Simulation summary

Calculations on CaP (P-62m) (at 300 K) with r2SCAN meta-GGA yield a κ_lat (a axis) of 8.4 W/m·K, a κ_L,b of 8.4 W/m·K and a LTC along the c-axis of 9.0 W/m·K.

Calculations on Zn5La (#191) with r2SCAN meta-GGA yield an energy below which phonons contribute half of the electrical resistivity at 77 K of 11 meV.

With r2SCAN meta-GGA, we obtain for Ga3Na4Ge3O12I (#218) an electronic part of the relative permittivity (ε_el) of 2.63, an ionic dielectric constant of 3.36, a refr. index of 1.62, a Δn of 0.000, a normal-incidence reflectivity from ε_∞ of 0.056 and an α_el of 33.3 Å³ per formula unit.

Calculations on NpMgCa2N4 (#139) (temperature: 300 K) with r2SCAN meta-GGA yield a frequency at 50% cumulative lattice thermal conductivity for 100 nm grains of 96 cm⁻¹ and a frequency at 90% cumulative lattice thermal conductivity for 100 nm grains of 364 cm⁻¹.

With r2SCAN + SOC, we obtain for HgCd5O6 (C2/m) (remark: The undoped crystal's own electrons and holes change the coefficient by 10 μV/K or more up to 10²¹ per cm³ at 300 K, up to 10²¹ at 600 K and up to 10²¹ at 900 K, and the second set's often at heavier doping and lower temperature too. Those values hang on the overlap, and on giving electrons and holes the same relaxation time. r2SCAN can close a real gap) a relaxation-time-normalized electrical conductivity of the undoped crystal along its most conductive axis at room temperature of 17 ×10¹⁸ per Ω m s, a relaxation-time-normalized electrical conductivity of the undoped crystal along its most conductive axis at 600 K of 22 ×10¹⁸ per Ω m s, a relaxation-time-normalized electrical conductivity of the undoped crystal along its most conductive axis at 900 K of 26 ×10¹⁸ per Ω m s, an undoped electrical conductivity over relaxation time along the second principal axis at room temperature of 14 ×10¹⁸ per Ω m s, an undoped electrical conductivity over relaxation time along the second principal axis at 600 K of 19 ×10¹⁸ per Ω m s and an undoped electrical conductivity over relaxation time along the second principal axis at 900 K of 24 ×10¹⁸ per Ω m s.

With r2SCAN meta-GGA, we obtain for the 3d core orbital of zirconium in ZrSnP2O8 (#12) (reference: zirconium, in space group 194) a BE relative to the VBM of 180.97 eV, a binding energy shift ΔE_B of 2.17 eV, an initial-state component of the XPS chemical shift of -0.20 eV and a screening contribution to ΔE_B of 2.37 eV.

Calculations on conduction electrons in TiBaOF4 (#57) with HSE06 + SOC yield a Seebeck coefficient (1e+18 cm⁻³ doping, 300 K) of -752 μV K⁻¹, a Seebeck coefficient (1e+19 cm⁻³ doping, 300 K) of -554 μV K⁻¹, a Seebeck coefficient (1e+20 cm⁻³ doping, 300 K) of -355 μV K⁻¹ and a Seebeck coefficient (1e+21 cm⁻³ doping, 300 K) of -149 μV K⁻¹.

With r2SCAN meta-GGA, we obtain for IrInO4 (#14) (temperature: 300 K) a 100 × F_cubic/F_harmonic at classical thermal displacements of 14, a percent 4-phonon contribution to τ⁻¹ of heat-carrying phonons of 5 and a percentage contribution of tunneling to thermal conductivity of 1.